First-principles data

H-passivated Ge(111) surface with one H per top-layer Ge, ordered monolayer of the alkene C10H20 (Ge-H* + R-CH=CH2 → Ge-CH2CH2R*, R = octyl), 4.81 molecules per nm², 2 per cell / rev-vdW-DF2 (remark: this kind of calculation missed its lab check; such changes were mostly too negative) / change in work function after coating, taken as the vacuum-level step with band bending neglected: -0.88 eV
Ti-alloyed polar Pca2₁ HfO2 with Ti on 12.5% of cation sites, (001) film at -2% biaxial strain, one quasi-random Hf28Ti4O64 cell, uniform polarization reversal with the polar and spacer layers swapping roles / r²SCAN+rVV10 (remark: this method missed its lab check; real films switch at far lower fields) / Ec,int from the path's maximum slope, forward direction: 19.9 MV/cm / intrinsic switching field from the maximum slope of the energy path, backward: 19.5 MV/cm